Formula	System	Functional	Remark	²⁵Mg quadrupolar coupling constant CQ [MHz]	net spin within the atom's Voronoi cell [electrons]
MgO	Ga_Mg–H_i, charge -1, spin 1/2, about C3v symmetry, nucleus: Mg with 6 O at 1.94 to 2.13 Å, 4.21 Å from the atom with the most spin, mean of 3 alike	DD-PBE0 on HSE06 geometries	this charge is never the stable one	-9.92	0.003